Computed values

With r²SCAN+rVV10, we obtain for Hf2ZrS2Se2Te2 in C2 (remark: doubtful: it includes the strain energy of another functional's geometry) a formation energy referenced to the C2 phases of Hf3S2Se2Te2 and Zr3S2Se2Te2 of 0.546 meV/atom.